Mg₄GaGe₃ (Pmm2) was studied in r2SCAN, where its N(EF) equals 0.29 per eV per atom.
Within r2SCAN, HfPd6Au2 (C2/m) is found to have a N(EF) of 0.33 per eV per atom.
Within r2SCAN, SrAg₃In (Imma) is found to have a N(EF) of 0.54 per eV per atom.
LaSc₂Mg₃ (P4/mmm) was studied in r2SCAN, where its N(EF) equals 0.87 per eV per atom.
Within r2SCAN, ordered Hf₀.₅Zr₄.₅Sn (P4/mmm) is found to have a N(EF) of 1.10 per eV per atom.
Within r2SCAN, Sc₄ZrPd (P4/mmm) is found to have a N(EF) of 0.94 per eV per atom.
Within r2SCAN, Sc₅RhAu₄ (P4/mmm) is found to have a N(EF) of 0.60 per eV per atom.
LaNi2P4 (I4/mmm) was studied in r2SCAN, where its N(EF) equals 0.24 per eV per atom.
TiVAl₆ (P4/mmm) was studied in r2SCAN, where its N(EF) equals 0.43 per eV per atom.
LiYCu2As2 (P-3m1) was studied in r2SCAN, where its N(EF) equals 0.050 per eV per atom.
NbNiSb (Pnma) was studied in r2SCAN, where its N(EF) equals 0.12 per eV per atom.
Within r2SCAN, Y4SiSe2S (P2/m) is found to have a N(EF) of 0.33 per eV per atom.